First-principles data

According to DFT (r2SCAN), Sc2Ru5GaSi2 (P4/mbm, tetragonal) has an average net Bader charge per Sc atom of 1.63 e, an average net Bader charge per Ru atom of -1.00 e, an average net Bader charge per Ga atom of 0.30 e and an average net Bader charge per Si atom of 0.71 e.
At the r2SCAN+rVV10 level, RbPbYTe3 (P2_1/m, monoclinic) shows an average net Bader charge per Rb atom of 0.80 e, an average net Bader charge per Pb atom of 0.47 e, an average net Bader charge per Y atom of 1.87 e and an average net Bader charge per Te atom of -1.05 e.
According to DFT (r2SCAN), Hf2GaSi (P2_1/m, monoclinic) has an average net Bader charge per Hf atom of 1.37 e, an average net Bader charge per Ga atom of -1.17 e and an average net Bader charge per Si atom of -1.57 e.
At the r2SCAN+U level, Cu6MgOF11 (P1, triclinic) shows an average net Bader charge per Cu atom of 1.29 e, an average net Bader charge per Mg atom of 1.80 e, an average net Bader charge per O atom of -1.11 e and an average net Bader charge per F atom of -0.76 e.
At the DFT (r2SCAN) level, Mg5ZnGa4 (P4/mmm) shows an average net Bader charge per Mg atom of 1.54 e, an average net Bader charge per Zn atom of -1.57 e and an average net Bader charge per Ga atom of -1.54 e.
According to DFT (r2SCAN), Zr4GeC3 (P63/mmc) has an average net Bader charge per Zr atom of 1.85 e, an average net Bader charge per Ge atom of -1.17 e and an average net Bader charge per C atom of -2.08 e.
At the DFT (r2SCAN) level, MgPt5 (Cmmm, orthorhombic) shows an average net Bader charge per Mg atom of 1.66 e and an average net Bader charge per Pt atom of -0.33 e.
At the DFT (r2SCAN) level, YPd6Cu6 (Immm, orthorhombic) shows an average net Bader charge per Y atom of 1.84 e, an average net Bader charge per Pd atom of -0.38 e and an average net Bader charge per Cu atom of 0.07 e.
At the DFT (r2SCAN) level, Hf3Nb2Sn3 (P6_3/mcm, hexagonal) shows an average net Bader charge per Hf atom of 1.11 e, an average net Bader charge per Nb atom of 0.51 e and an average net Bader charge per Sn atom of -1.45 e.
According to DFT (r2SCAN), YCu4Al8Si (I4/mmm, tetragonal) has an average net Bader charge per Y atom of 1.66 e, an average net Bader charge per Cu atom of -2.92 e, an average net Bader charge per Al atom of 1.53 e and an average net Bader charge per Si atom of -2.24 e.
According to r2SCAN+rVV10, C10H10ClFN2OS (P-1, triclinic) has an average net Bader charge per C atom of 0.32 e, an average net Bader charge per H atom of 0.17 e, an average net Bader charge per O atom of -1.23 e, an average net Bader charge per N atom of -1.33 e, an average net Bader charge per S atom of 0.03 e and an average net Bader charge per Cl atom of -0.31 e.
At the DFT (r2SCAN) level, CoRh3Pt12 (P4/mmm, tetragonal) shows an average net Bader charge per Co atom of 0.78 e, an average net Bader charge per Rh atom of 0.28 e and an average net Bader charge per Pt atom of -0.13 e.